First-principles data

According to DFT (PBE), the (100) surface of orthorhombic NiGe (Pnma) (8.0 Å film) has a mean density of states in a window of roughly ±0.2 eV centred on E$_F$ of 0.560 states/eV per atom.
At the DFT (PBE) level, copper (Fm-3m, cubic) shows a mean density of states in a window of roughly ±0.2 eV centred on E$_F$ of 0.283 states/eV per atom and a mean carrier speed at the Fermi energy of 11.79 10⁵ m/s.
At the DFT (PBEsol) level, a (100)-oriented surface of titanium niobium oxide (TiNbO$_4$) (Cmmm, orthorhombic) (13.1-Å-thick slab) shows a mean density of states in a window of roughly ±0.2 eV centred on E$_F$ of 0.468 states/eV per atom.
At the DFT-LDA level, a free-standing 2D crystal of titanium tin sulfide (TiSnS$_4$) (P2/m, monoclinic) (N = 2 layers) (remark: doubtful) shows a mean density of states in a window of roughly ±0.2 eV centred on E$_F$ of 0.178 states/eV per atom.
At the DFT (PBEsol) level, rutile VO2 (P42/mnm) shows a mean density of states in a window of roughly ±0.2 eV centred on E$_F$ of 0.517 states/eV per atom, a degree of spin polarisation around E$_F$ of 91.14 % and a largest on-site spin moment of 1.033 μB.
At the PBE+D3 level, hexagonal GaTe (P63/mmc) shows a mean density of states in a window of roughly ±0.2 eV centred on E$_F$ of 0.017 states/eV per atom.
At the DFT-LDA level, a (110)-oriented surface of lithium rhodium arsenide (LiRh$_2$As) (Fm-3m, cubic) (8.3-Å-thick slab) shows a mean density of states in a window of roughly ±0.2 eV centred on E$_F$ of 0.541 states/eV per atom.
According to DFT-LDA, the (0001) surface of Rb3Bi (P63/mmc) (11.6 Å film) has a mean density of states in a window of roughly ±0.2 eV centred on E$_F$ of 0.201 states/eV per atom.